DFT results

When adsorbed Ru(PF3)5 on Ru(0001) with preadsorbed O at 5.0 atoms/nm² (surface cell area 1.59 nm²) is calculated with rev-vdW-DF2 (remark: this method missed its lab check on clean surfaces), the adsorption energy (negative values indicate binding) is -0.66 eV and the change in adsorption energy relative to the clean surface (positive = weaker binding) is -0.15 eV.
When PH3 on Cl-functionalized α-cristobalite SiO2(101) (4.9 Cl per nm²) (intact molecule, surface coverage 0.61 nm^-2) is calculated with ωB97M-V//r2SCAN+rVV10 (remark: not checked against measurements), the E_ads (negative for stable adsorption) is -0.26 eV.
We ran optB88-vdW//rev-vdW-DF2 on SiH3Cl on the Co/Si-terminated CoSi(100) surface at an initial Si adatom coverage of 13.7 nm⁻² (surface cell area 1.17 nm²) (remark: the same calculation in rev-vdW-DF2 missed its lab check on clean surfaces) and found that its adsorption energy (negative values indicate binding) is -0.43 eV.
When Ti(OiPr)4 adsorbed on Si0.5Ge0.5(100)-(2×1), with one Cl on each dimer atom (intact molecule, surface coverage 0.41 nm^-2) is calculated with r2SCAN+rVV10 (remark: not checked against measurements; one random arrangement of the alloy; at best metastable, as a reacted form is lower in r2SCAN+rVV10), the E_ads (negative for stable adsorption) is -0.78 eV.
When H2(ads) on (Al,Ir)-terminated IrAl(110) with Cl preadsorbed at 7.8 nm⁻² (surface cell area 1.02 nm²) is calculated with r2SCAN+rVV10//rev-vdW-DF2 (remark: the same calculation in rev-vdW-DF2 missed its lab check on clean surfaces), the adsorption energy (negative values indicate binding) is -0.04 eV.
When MoCl4 on the Si-terminated (110) surface of Mo3Si precovered with 14.8 H/nm² (surface cell area 1.35 nm²) is calculated with optB88-vdW//rev-vdW-DF2 (remark: the same calculation in rev-vdW-DF2 missed its lab check on clean surfaces; an adsorbed state may be short-lived), the adsorption energy (negative values indicate binding) is -2.94 eV.
We ran RPBE//rev-vdW-DF2 on adsorbed CH3 on RhAl(110) (mixed Al/Rh termination, CH2CHCH2 precoverage 3.0 nm⁻²) (surface cell area 1.01 nm²) (remark: the same calculation in rev-vdW-DF2 missed its lab check on clean surfaces) and found that its adsorption energy (negative values indicate binding) is -1.31 eV and its change in adsorption energy relative to the clean surface (positive = weaker binding) is 0.04 eV.
We ran r2SCAN+rVV10//rev-vdW-DF2 on Si2Cl6 on the Si-terminated (10-12) surface of NbSi2 precovered with 7.8 Cl/nm² (surface cell area 1.53 nm²) (remark: the same calculation in rev-vdW-DF2 missed its lab check on clean surfaces; the surface itself rearranges; the layer rearranges into a lower form than its reference) and found that its adsorption energy (negative values indicate binding) is -0.46 eV and its change in adsorption energy relative to the clean surface (positive = weaker binding) is 0.08 eV.
We ran RPBE//rev-vdW-DF2 on AlH(CH3)2 on the Al-precovered (14.3 atoms nm⁻²), Al/Co-terminated CoAl(110) surface (surface cell area 0.91 nm²) (remark: the same calculation in rev-vdW-DF2 missed its lab check on clean surfaces; it may split as it lands) and found that its adsorption energy (negative values indicate binding) is -1.20 eV.
When atomic N adsorbed on bare Nb(110) (coverage 0.81 per nm²) is calculated with vdW-DF2 (remark: the same calculation in r2SCAN+rVV10 missed its lab check), the E_ads (negative for stable adsorption) is -7.36 eV and the adsorption energy relative to ½ N2 is -2.24 eV.
When CH2NH adsorbed on Al-terminated D023-ZrAl3(110) is calculated with rev-vdW-DF2 (remark: this method missed its lab check), the adsorption energy (negative values indicate binding) is -1.80 eV and the formation energy referenced to gas-phase CH4, NH3 and H2 is 0.60 eV.
We ran RPBE//rev-vdW-DF2 on CO-precovered Rh(211) (7.3 CO per nm²) with adsorbed RhCl(PF3)2 (surface cell area 1.78 nm²) (remark: the same calculation in rev-vdW-DF2 missed its lab check on clean surfaces; it may split as it lands) and found that its adsorption energy (negative values indicate binding) is -0.24 eV.
When pyridine adsorbed on bare NiO(100) (coverage 0.73 per nm², intact) is calculated with HSE06-D3//r2SCAN+rVV10 (remark: not checked against measurements; no Hubbard U), the E_ads (negative for stable adsorption) is -1.15 eV.
When Ta[N(CH3)2]5 on the clean Al(111) surface (intact molecule, surface coverage 0.91 nm^-2) is calculated with vdW-DF2 (remark: the same calculation in r2SCAN+rVV10 missed its lab check), the E_ads (negative for stable adsorption) is -0.78 eV.
When adsorbed SiF3CH3 on Si-terminated Mo5Si3(110) is calculated with rev-vdW-DF2 (remark: this method missed its lab check), the adsorption energy (negative values indicate binding) is -0.31 eV and the formation energy relative to CH4(g), SiH4(g), HF(g) and H2(g) is -4.17 eV.
When Ru(EtCp)2 adsorbed on GaN(0001), with NH2 on three in four of the top Ga atoms and NH3 on the rest (coverage 0.95 per nm², intact) is calculated with r2SCAN+rVV10 (remark: not checked against measurements; the slab has an unscreened polarization field), the E_ads (negative for stable adsorption) is -0.78 eV.